According to transition-state theory on r2SCAN+rVV10, SiH3(NSi2H6) adsorbed on bare W(110) slab (1.13 nm² cell) has a k_B T² d ln k_des/dT for molecular desorption at 250 °C of 7.04 eV, a log10 of the attempt frequency for molecular desorption in s⁻¹ at 250 °C of 21.5, a log10 k_des (k_des in s⁻¹) for desorption of the intact molecule at 150 °C of -62.4, a log10 k_des (k_des in s⁻¹) for desorption of the intact molecule at 250 °C of -46.3, a log10 k_des (k_des in s⁻¹) for desorption of the intact molecule at 350 °C of -35.5 and a log10 k_des (k_des in s⁻¹) for desorption of the intact molecule at 450 °C of -27.6.
At the transition-state theory on optB88-vdW//r2SCAN+rVV10 level, tricarbonyl(trimethylenemethane)ruthenium adsorbed on a full inhibitor layer of aniline (bound by aniline → C6H6N* + ½ H2; 1.9 per nm²), less one molecule per cell, on bare Ru(0001) slab (1.57 nm² cell) (remark: not checked against measurements; with estimated vibrations) shows a k_B T² d ln k_des/dT for molecular desorption at 250 °C of 3.21 eV, a log10 k_des (k_des in s⁻¹) for desorption of the intact molecule at 150 °C of -20.0, a log10 k_des (k_des in s⁻¹) for desorption of the intact molecule at 250 °C of -12.7 and a log10 k_des (k_des in s⁻¹) for desorption of the intact molecule at 350 °C of -7.8.
At the transition-state theory on rev-vdW-DF2//r2SCAN+rVV10 level, MoO2Cl2 adsorbed on a full inhibitor layer of trimethoxy(phenyl)silane (bound by SiPh(OMe)3 + H* → SiC8H11O2* + CH4O; 2.1 per nm²), less one molecule per cell, on amorphous SiO2 surface bearing 4.1 OH groups per nm² (1.45 nm² cell) (remark: not checked against measurements; one patch of a glass that a learned potential made; the reference layer relaxed to a lower form; the slab has a lower form; with estimated vibrations) shows a k_B T² d ln k_des/dT for molecular desorption at 400 °C of 0.78 eV, a log10 k_des (k_des in s⁻¹) for desorption of the intact molecule at 250 °C of 10.1, a log10 k_des (k_des in s⁻¹) for desorption of the intact molecule at 400 °C of 11.9 and a log10 k_des (k_des in s⁻¹) for desorption of the intact molecule at 550 °C of 12.9.
According to transition-state theory on rev-vdW-DF2//r2SCAN+rVV10, MoO2Cl2 adsorbed on bare Ir(111) slab (1.02 nm² cell) (remark: this method missed its lab check on desorption; the adsorbed molecule has a nearly broken bond) has a k_B T² d ln k_des/dT for molecular desorption at 250 °C of 1.69 eV, a log10 k_des (k_des in s⁻¹) for desorption of the intact molecule at 150 °C of -2.1, a log10 k_des (k_des in s⁻¹) for desorption of the intact molecule at 250 °C of 1.7, a log10 k_des (k_des in s⁻¹) for desorption of the intact molecule at 350 °C of 4.3 and a log10 k_des (k_des in s⁻¹) for desorption of the intact molecule at 450 °C of 6.2.
At the transition-state theory on ωB97M-V//r2SCAN+rVV10 level, tetrakis(dimethylamido)hafnium adsorbed on a full inhibitor layer of butylphosphonic acid (bound by BuPO3H2 + OH* → PC4H10O3* + H2O; 3.3 per nm²) on amorphous HfO2 with 6.7 OH per nm² (1.19 nm² cell) (remark: not checked against measurements; one patch of a glass that a learned potential made; with estimated vibrations) shows a k_B T² d ln k_des/dT for molecular desorption at 250 °C of 0.76 eV, a log10 k_des (k_des in s⁻¹) for desorption of the intact molecule at 150 °C of 10.0, a log10 k_des (k_des in s⁻¹) for desorption of the intact molecule at 250 °C of 11.8 and a log10 k_des (k_des in s⁻¹) for desorption of the intact molecule at 350 °C of 12.9.
At the transition-state theory on r2SCAN+rVV10 level, GaCl3 adsorbed on a full inhibitor layer of aniline (bound by aniline → C6H6N* + ½ H2; 2.6 per nm²) on bare Mo(110) (1.54 nm² cell) (remark: not checked against measurements; with estimated vibrations) shows a k_B T² d ln k_des/dT for molecular desorption at 250 °C of 1.45 eV, a log10 of the attempt frequency for molecular desorption in s⁻¹ at 250 °C of 17.2, a log10 k_des (k_des in s⁻¹) for desorption of the intact molecule at 150 °C of -0.1, a log10 k_des (k_des in s⁻¹) for desorption of the intact molecule at 250 °C of 3.2 and a log10 k_des (k_des in s⁻¹) for desorption of the intact molecule at 350 °C of 5.5.
At the transition-state theory on r2SCAN+rVV10 level, tricarbonyl(trimethylenemethane)ruthenium adsorbed on a full inhibitor layer of pyridine (bound by pyridine → C5H4N* + ½ H2; 4.7 per nm²), less one molecule per cell, on bare Cu(111) slab (1.48 nm² cell) (remark: not checked against measurements; with estimated vibrations) shows a k_B T² d ln k_des/dT for molecular desorption at 250 °C of 0.48 eV, a log10 of the attempt frequency for molecular desorption in s⁻¹ at 250 °C of 17.6, a log10 k_des (k_des in s⁻¹) for desorption of the intact molecule at 150 °C of 11.8 and a log10 k_des (k_des in s⁻¹) for desorption of the intact molecule at 250 °C of 12.9.
At the transition-state theory on r2SCAN+rVV10 level, MoO2Cl2 adsorbed on a full inhibitor layer of 1,2,4-triazole (bound by triazole + OH* → C2H2N3* + H2O; 2.7 per nm²) on amorphous Al2O3 with 7.2 OH per nm² (1.11 nm² cell) (remark: not checked against measurements; one patch of a glass that a learned potential made; the slab has a lower form; with estimated vibrations) shows a k_B T² d ln k_des/dT for molecular desorption at 400 °C of 1.22 eV, a log10 of the attempt frequency for molecular desorption in s⁻¹ at 400 °C of 17.3, a log10 k_des (k_des in s⁻¹) for desorption of the intact molecule at 250 °C of 5.5, a log10 k_des (k_des in s⁻¹) for desorption of the intact molecule at 400 °C of 8.1 and a log10 k_des (k_des in s⁻¹) for desorption of the intact molecule at 550 °C of 9.8.